Fe2MgP2 (space group #139) by GGA-PBE -> total magnetic moment per atom 0.0 μB/atom